1. SrMgH4 (space group Cmc21, No. 36): derived from the RPA on formation and cohesion (on r²SCAN's orbitals) formation energy per H atom by the RPA -0.724 eV